First-principles data

Crystal, Space group, Case, Theory, Remark, Result
ScHfTaO6 (scandium hafnium tantalum oxide), "P42nm, tetragonal", +4.5% axial strain along [100] at fixed cross-section, r2SCAN, -, energy difference ΔE with respect to the unstrained lattice 20.40 meV per atom; uniaxial stress (tension positive) 11.71 GPa
CdZn2SeTe2, "P2, monoclinic", +2.4% uniaxial deformation along [010], r2SCAN, -, energy difference ΔE with respect to the unstrained lattice 3.120 meV per atom; uniaxial stress (tension positive) 1.639 GPa
Li2AgAsS4, I-42m, +3% biaxial strain in the (100) plane, PET-OMat-S (machine-learned potential), -, energy difference ΔE with respect to the unstrained lattice 4.619 meV per atom; average in-plane stress (σxx + σyy)/2 (tensile > 0) 1.168 GPa
RbBe2F5 (rubidium beryllium fluoride), "C2, monoclinic", +6.75% shear deformation between [001] and [010], PBEsol+D3(BJ), -, energy difference ΔE with respect to the unstrained lattice 3.568 meV per atom; τ_shear 1.269 GPa
In4GaP3Sb2, "R3m, rhombohedral", "biaxial ε∥ = +0.8%, (11-20) plane", HSE06, -, energy difference ΔE with respect to the unstrained lattice 0.938 meV per atom; average in-plane stress (σxx + σyy)/2 (tensile > 0) 0.875 GPa
NaLuS2, R-3m, +3% biaxial strain in the (0001) plane, PET-MAD-S 1.6 (machine-learned potential), -, energy difference ΔE with respect to the unstrained lattice 15.31 meV per atom; average in-plane stress (σxx + σyy)/2 (tensile > 0) 3.679 GPa
K2HfCl2I4, "C2/m, monoclinic", -2.4% uniaxial deformation along [001], r2SCAN, -, energy difference ΔE with respect to the unstrained lattice 1.575 meV per atom; uniaxial stress (tension positive) -0.570 GPa
InAl2P2Sb, "P3m1, trigonal", "biaxial ε∥ = +1.2%, (0001) plane", r2SCAN, -, energy difference ΔE with respect to the unstrained lattice 2.878 meV per atom; average in-plane stress (σxx + σyy)/2 (tensile > 0) 1.577 GPa
CdHg3Te4 (cadmium mercury telluride), "I-42m, tetragonal", +4.5% shear deformation between [001] and [110], Stillinger-Weber (force field), -, energy difference ΔE with respect to the unstrained lattice 4.039 meV per atom; τ_shear 0.857 GPa
CaCdCu4O6 (calcium cadmium copper oxide), "Pmm2, orthorhombic", "biaxial ε∥ = +1.5%, (100) plane", PET-OMAD-S (machine-learned potential), -, energy difference ΔE with respect to the unstrained lattice 1.600 meV per atom; average in-plane stress (σxx + σyy)/2 (tensile > 0) 1.393 GPa
2H-molybdenum ditelluride, -, +2.25% uniaxial deformation along [1-100], rev-vdW-DF2, -, energy difference ΔE with respect to the unstrained lattice 4.286 meV per atom; uniaxial stress (tension positive) 2.393 GPa
InAl2N3, I-4m2, "+1% biaxial strain in the (001) plane, other dimensions held", PBEsol, -, energy difference ΔE with respect to the unstrained lattice 2.611 meV per atom; average in-plane stress (σxx + σyy)/2 (tensile > 0) 3.748 GPa
L12 Fe3Pt, Pm-3m, +3% biaxial strain in the (111) plane, MEAM (force field), -, energy difference ΔE with respect to the unstrained lattice 21.60 meV per atom; average in-plane stress (σxx + σyy)/2 (tensile > 0) 8.513 GPa
wurtzite boron nitride, -, "biaxial ε∥ = +0.5%, (11-20) plane", PBEsol, -, energy difference ΔE with respect to the unstrained lattice 0.853 meV per atom; average in-plane stress (σxx + σyy)/2 (tensile > 0) 5.098 GPa
MgCd3S4 (magnesium cadmium sulfide), "P-43m, cubic", "biaxial ε∥ = -2.4%, (001) plane", PBEsol, -, energy difference ΔE with respect to the unstrained lattice 4.410 meV per atom; average in-plane stress (σxx + σyy)/2 (tensile > 0) -1.244 GPa
aluminum antimonide, "P63/mmc, hexagonal", "biaxial ε∥ = -1%, (0001) plane", HSEsol, doubtful, energy difference ΔE with respect to the unstrained lattice 1.979 meV per atom
Ag2Zn intermetallic, "I4/mmm, tetragonal", "biaxial ε∥ = +1.2%, (100) plane", MACE-MPA-0 (machine-learned potential), doubtful: it relaxed to a cell whose proportions differ from the given one's by over 8%, energy difference ΔE with respect to the unstrained lattice 1.233 meV per atom; average in-plane stress (σxx + σyy)/2 (tensile > 0) 0.937 GPa
Mn2B2Si, "Cmmm, orthorhombic", "biaxial ε∥ = -2.4%, (001) plane", PET-OMat-S (machine-learned potential), doubtful: it relaxed to a cell whose proportions differ from the given one's by over 8%, energy difference ΔE with respect to the unstrained lattice 8.140 meV per atom; average in-plane stress (σxx + σyy)/2 (tensile > 0) -5.783 GPa
w-aluminum nitride, -, -0.5% uniaxial deformation along [0001], MEAM (force field), -, energy difference ΔE with respect to the unstrained lattice 0.191 meV per atom; uniaxial stress (tension positive) -1.176 GPa
InAlSTe, Pm, "+1% biaxial strain in the (001) plane, other dimensions held", PET-OMAD-S+D3(BJ) (machine-learned potential), -, energy difference ΔE with respect to the unstrained lattice 1.214 meV per atom; average in-plane stress (σxx + σyy)/2 (tensile > 0) 0.794 GPa
LiCuGa2Se2S2, C2, +2.4% biaxial strain in the (010) plane, PET-OMat-S+D3(BJ) (machine-learned potential), -, energy difference ΔE with respect to the unstrained lattice 4.522 meV per atom; average in-plane stress (σxx + σyy)/2 (tensile > 0) 1.456 GPa
AlB2-type chromium diboride, "P6/mmm, hexagonal", +1.5% shear deformation between [1-100] and [11-20], MACE-MPA-0 (machine-learned potential), -, energy difference ΔE with respect to the unstrained lattice 1.204 meV per atom; τ_shear 3.405 GPa
Ga3Al2N4P, "R3m, rhombohedral", "biaxial ε∥ = -0.5%, (10-10) plane", PET-OMAD-S (machine-learned potential), -, energy difference ΔE with respect to the unstrained lattice 0.543 meV per atom; average in-plane stress (σxx + σyy)/2 (tensile > 0) -1.441 GPa
CdZn4Se5 (cadmium zinc selenide), "R3m, rhombohedral", "biaxial ε∥ = -2.25%, (0001) plane", r2SCAN, -, energy difference ΔE with respect to the unstrained lattice 9.253 meV per atom; average in-plane stress (σxx + σyy)/2 (tensile > 0) -2.837 GPa